First-principles data

## β-Si3N4(0001) with 6.0 OH and 6.0 NH per nm², ethanol adsorbed, 1.50 nm² cell
rev-vdW-DF2//r2SCAN+rVV10 results
remark: not checked against measurements; the slab has a lower form
adsorption energy of the intact molecule, negative when bound: -0.73 eV

## low-density non-crystalline InGaZnO$_4$ (mass density 5.53 g/cm³), Zn atom (bonded to 4 O; 3.25 Å from the defect) at an O vacancy holding two H (charge 0; as two H on metals; the missing O was bonded to 3 In and 1 Ga; nearest metals Ga at 1.9 Å, In at 2.3 Å, In at 2.4 Å, In at 2.8 Å and In at 3.6 Å)
r²SCAN results
remark: such values missed their lab check; a learned potential made the glass; includes a lasting rearrangement of the glass
⁶⁷Zn quadrupole coupling C_Q (eQV_zz/h): 23.1 MHz
electric field gradient asymmetry parameter: 0.83

## C_N at the 180° domain wall parallel to (10-10) in hexagonal wurtzite AlN, IDB*-type inversion domain wall (zigzag), defect in the -1 charge state, areal defect density 1/93 Å⁻², flat-wall migration
LDA on r2SCAN+rVV10 geometries results
remark: not checked against measurements
barrier to domain-wall motion in the defect-free reference, same wall area: 2.976 eV

## filled skutterudite Os$_4$LaSb$_{12}$, r2SCAN-optimized geometry
r2SCAN+SOC + Boltzmann transport with a constant mean free path results
remark: the same calculation in r2SCAN missed its lab check
normal Hall coefficient at 295 K (low field, negative for n-type conduction): 21.5 ×10⁻¹⁰ m³/C

## 2H-MoS2 in P63/mmc, Y on Mo's site, with the pure elements as reservoirs
rev-vdW-DF2 with HSE06 band edges results
remark: not checked against measurements
formation energy ΔE$_f$ with the Fermi level at the center of the bandgap: 0.23 eV
preferred defect charge q with the electron chemical potential at mid-gap: -1 e

## loss of one O atom from adsorbed MoOCl$_4$ to the Mo(110) surface, leaving MoCl$_4$* and O*, at a chlorine precoverage of 8.0 atoms per nm², supercell area of 1.12 nm²
RPBE//rev-vdW-DF2 results
remark: the layer rearranges into a higher form than its reference, and a lower one may exist; an adsorbed state may be short-lived; the reactant is unbound in this method, so this means little
E$_a$ from the adsorbed reactant: 0.05 eV

## interstitial fluorine in amorphous indium gallium zinc oxide (In:Ga:Zn = 2:1:1), at a site where it rests at charge -1 as a fluoride ion, with F bonded to In at 2.17 Å, Zn at 2.46 Å, In at 2.48 Å, In at 2.56 Å, Fermi level at the conduction band minimum, against ½F2
HSE06 (relaxed in HSE06) results
remark: a learned potential made the glass; not checked against measurements; one site in one model
ΔE$_f$ (charge -1): -3.09 eV

## amorphous HfO2 on amorphous Al2O3, O atom (bonded to 1 H at 1.00 Å and 3 Hf at 2.14 to 2.34 Å; bonded to the added H; 4.2 Å into the amorphous HfO2 from the interface) at interstitial H (charge +1; 4.7 Å into the amorphous HfO2 from the interface) in a stack
HSE results
remark: one small model of the interface
IAO-derived net atomic charge q(O) in the ground state: -0.76 e